Simulation summary

We ran r2SCAN ΔSCF on r2SCAN+rVV10 geometries on a Cl atom (in Cl4W; bonded to W, and to W of the surface; one of 3 alike) of reacted WCl6 (split into Cl4W (on W) and 2 × Cl (on W)) on bare W(110) (coverage 0.88 per nm²) (remark: its lab check passed, but had no case like this; other products may be lower) and found that its Cl 2p3/2 binding energy (referenced to the Fermi level, calibrated to one measured line) is 199.02 eV.
When the reaction Si3H8(g) → Si2H5* + SiH3* (dissociative adsorption; Si2H5 goes to the Ge atom and SiH3 to the Sn atom) at the two atoms of one dimer (bare Ge and bare Sn) on otherwise hydrogen-covered germanium (001)-(2×1) surface (A = 2.56 nm² per surface cell) is calculated with HSE06-D3(BJ)//r2SCAN+rVV10 with a ωB97M-V cluster correction (remark: not checked against measurements; one fragment hasn't reached its own site; other bonds change too), the E(product) − E(separated reactants) is -0.77 eV.
We ran HSE06 on r2SCAN geometries on an O atom (bonded to 4 In at 2.08 to 2.33 Å) in amorphous In-Zn-O with In:Zn = 5:1 (quenched structure 4, no defects) (remark: such values missed their lab check; a learned potential made the glass) and found that its ¹⁷O C_Q is 2.00 MHz.
We ran r2SCAN on r2SCAN+rVV10 geometries on a Cl atom (bonded to Cu of the surface) of reacted SiMe3Cl (split into C3H9Si (on Cu and O) and Cl (on Cu)) on bare Cu2O(111) (coverage 0.81 per nm²) (remark: another termination may be more stable; the surface is metastable, as it has a lower form; includes a rearrangement of the slab; other products may be lower) and found that its ground-state QTAIM charge of Cl is -0.60 e, its q_Bader(Cl) with the core hole (hole charge included) is 0.03 e and its change in adsorbate Bader electron population from the ground state to the core-hole state (overestimates electron transfer) is 0.33.
We ran DFT (r2SCAN) on missing O atom near the interface of a GeO₂ film on Ge(001) (distance to interface 2 = 0.9 Å, in a-GeO₂, Ge coordination number 2) (remark: one site in one model; one charge is only metastable; the same calculation in HSE06 missed its lab check) and found that its +1/0 CTL with respect to the VBM of Ge is -1.89 eV, its 0/-1 CTL with respect to the VBM of Ge is 1.54 eV, its 0/-2 CTL with respect to the VBM of Ge is 0.97 eV and its -1/-2 CTL with respect to the VBM of Ge is 0.41 eV.
When an In atom (bonded to 6 O; 3.65 Å from the defect) (the lower in coupling of 2 such) at interstitial H (charge -1; as H on metal; nearest metals Ga at 1.6 Å, Ga at 2.9 Å, In at 3.0 Å, Zn at 3.5 Å and Ga at 3.5 Å) in a-InGaZnO (In:Ga:Zn = 3:2:1) is calculated with DFT (r2SCAN) (remark: such values missed their lab check, which had only other elements; a learned potential made the glass; usually not the lowest form at this charge), the C_Q(¹¹⁵In) is -115 MHz and the EFG asymmetry parameter η is 0.45.
We ran r2SCAN on HSE06 geometries on Co on Ti's site in tetragonal SrTiO3 (space group I4/mcm) (charge -2, spin 3/2, about Ci symmetry, nucleus: Ti with 6 O at 1.81 to 2.05 Å, 3.86 Å from the atom with the most spin, mean of 4 alike) (remark: some of the distortion may be the host's own) and found that its Voronoi atomic spin population ρ is 0.006 electrons.
We ran rev-vdW-DF2 on RuCl₂(CO)₃ on Al-terminated RuAl(100) with a preadsorbed CH₃CH(CH₂)CH₃ density of 1.9 × 10¹⁴ cm⁻² (in-plane cell area 1.07 nm²) (remark: this method missed its lab check on clean surfaces; it may split as it lands) and found that its adsorption energy E_ads (negative = bound) is -4.39 eV.
We ran RPBE on a single Ag adatom on Ni(100) (remark: the same calculation in r2SCAN+rVV10 missed its lab check on metal adatoms) and found that its adsorption energy referenced to the isolated gas-phase atom (negative if bound) is -2.133 eV.
When the Hg_Ga defect in zincblende GaP (space group F4̄3m) (charge 0, spin 1/2, about Cs symmetry, nucleus: Ga with 4 P at 2.33 to 2.37 Å, 2.33 Å from the atom with the most spin) is calculated with r2SCAN on HSE06 geometries (remark: probably depends on the cell's size; sensitive to the k-mesh; the isotropic part lacks core polarization; in a test radical the isotropic part was over 25% off the all-electron value), the isotropic hyperfine parameter a(⁶⁹Ga) is -25.1 MHz and the b(⁶⁹Ga) (axial hf term, A∥ = a + 2b) is -1.09 MHz.
We ran rev-vdW-DF2 on SiH3SiH2 adsorbed on Si-terminated Mo3Si(110) precovered with 17.7 F per nm² (1.35 nm² cell) (remark: this method missed its lab check on clean surfaces; the surface itself rearranges; the layer rearranges into a higher form than its reference, and a lower one may exist; an adsorbed state may be short-lived) and found that its ΔE_form (ref. SiH₄(g) and H₂(g)) is 1.46 eV.
When an O atom (bonded to 3 Ga; 3.97 Å from the defect) at interstitial H (charge -1; as H on metal; nearest metals Ga at 1.6 Å, Ga at 1.8 Å, Zn at 2.8 Å, Ga at 3.1 Å and In at 3.2 Å) in amorphous In-Ga-Zn oxide (In:Ga:Zn = 1:4:1) is calculated with DFT (r2SCAN) (remark: such values missed their lab check; a learned potential made the glass; usually not the lowest form at this charge), the ¹⁷O C_Q is 6.35 MHz and the EFG asymmetry parameter η is 0.10.